We ran LDA on CsRbSn4Cl5Br5 (P1) and found that its mixing enthalpy with respect to Cm Cs2Sn4Cl5Br5 and Cm Rb2Sn4Cl5Br5 is 1.119 meV per atom.